First-principles data

PBEsol predicts that ordered Ga0.4Al0.6Sb in #119 has a calculated band gap of 0.42 eV.

WC predicts that HfZr2SiO8 in #38 (remark: doubtful: it includes the strain energy of another functional's geometry) has a ΔEf of -3.23 eV/atom.

HSE06 gives a two-dimensional (2D) nanosheet of SnSSe (remark: doubtful) an IP of 6.94 eV.

r²SCAN gives Pb3STe2 in #139 (in the unit cell of Sn3STe2) a calculated Eg (direct) of 0.341 eV.